First-principles data

Within MACE-MPA-0 (machine-learned potential), the tetragonal Pt$_{3}$PdNi$_{4}$ (110) surface (#99) (5.7-Å-thick slab) is found to have a surface energy σ of 1.92 J/m2.
Within DFT-r2SCAN, the tetragonal AgAl$_{3}$ (001) surface (#129) (15.8-Å-thick slab) is found to have a surface energy σ of 1.17 J/m2.
Within r²SCAN+SOC, the (110) surface of Ta3MoSi2 (Fmm2) (4.3 Å film) (remark: doubtful: it includes the strain energy of another functional's geometry) is found to have a surface energy σ of 2.41 J/m2.
Within r²SCAN+D3(BJ)-ATM, the (110) surface of Ba4PtAg2 (C2/m) (13.5 Å film) is found to have a surface energy σ of 0.63 J/m2.
Within DFT-r2SCAN, the hexagonal Y$_{3}$PtPd$_{2}$Sn$_{3}$ (10$\bar{1}$0) surface (#189) (12.9-Å-thick slab) is found to have a surface energy σ of 1.34 J/m2.
the monoclinic Au$_{3}$InGaSb (001) surface (#11) (8.1-Å-thick slab) was studied in rev-vdW-DF2 (remark: doubtful: it includes the strain energy of another functional's geometry), where its surface energy σ equals 0.73 J/m2.
Within optPBE-vdW, the (110) surface of Sc6As2S (C2/m) (3.5 Å film) (remark: doubtful: it includes the strain energy of another functional's geometry) is found to have a surface energy σ of 1.41 J/m2.
Within DFT-r2SCAN, the hexagonal Mg$_{4}$IrPtSi$_{2}$ (11$\bar{2}$0) surface (#187) (4.2-Å-thick slab) is found to have a surface energy σ of 1.32 J/m2.